Calculated properties

Calculations on a silicon–nitrogen divacancy in disilicon dinitride oxide (Si2N2O) [Cmc21, No. 36] (charge 0, spin 1/2, about C1 symmetry, nucleus: Si with 1 O at 1.63 Å and 3 N at 1.72 to 1.73 Å, 3.71 Å from the atom with the most spin) with PBEsol on HSE06 geometries (remark: the isotropic part lacks core polarization) yield a ²⁹Si isotropic hf coupling (Axx + Ayy + Azz)/3 of 1.86 MHz and a ²⁹Si dipolar hyperfine coupling T (A∥ = a_iso + 2T) of -0.26 MHz.
With HSE06, we obtain for interstitial H next to interstitial H in α-Al2O3 [R-3c] (charge -1, spin 1/2, about C1 symmetry, nucleus: O with 4 Al at 1.86 to 1.99 Å and 1 H at 2.02 Å, 2.02 Å from the atom with the most spin) (remark: this charge is never the stable one) an a_iso(¹⁷O) of -39.5 MHz, a ¹⁷O anisotropic HFCC A_aniso (A∥ = A_iso + 2A_aniso) of -9.49 MHz, a nuclear quadrupole coupling constant of ¹⁷O of 2.24 MHz, a quadrupolar asymmetry parameter ηQ of 0.60, a N↑ − N↓ in the atom's Voronoi cell of 0.051 electrons and a local s-channel spin population (PAW-sphere projection) of 0.005 electrons.